Computed values

HSE06+SOC run on MgGa2Te4 in I-4, holes finished: thermopower S with 1e+18 carriers/cm³ at 600 K = 601 μV/K, thermopower S with 1e+19 carriers/cm³ at 600 K = 403 μV/K, thermopower S with 1e+20 carriers/cm³ at 600 K = 214 μV/K, thermopower S with 1e+21 carriers/cm³ at 600 K = 74 μV/K
r2SCAN+SOC run on ZnSrAs₂O₇ in P2₁/c, #14, conduction electrons finished: thermopower S with 1e+18 carriers/cm³ at 600 K = -479 μV/K, thermopower S with 1e+19 carriers/cm³ at 600 K = -284 μV/K, thermopower S with 1e+20 carriers/cm³ at 600 K = -115 μV/K